TaC (#225), freestanding (100) thin film (t = 2.23 nm), thickness of 10 atomic planes; PBEsol on rescaled r²SCAN geometries; density of states at the Fermi level 0.283 states/(eV atom)
Cu2Al3 (P-3m1), randomly placed Al vacancies, 6.0 per 100 lattice sites, or 10% of the Al sites; LDA on PBEsol geometries; density of states at the Fermi level 0.23 states/(eV atom)
W (#229), random substitution of tungsten by argon, defect-to-lattice-site ratio 3.0:100; r²SCAN on PBEsol geometries; density of states at the Fermi level 0.42 states/(eV atom)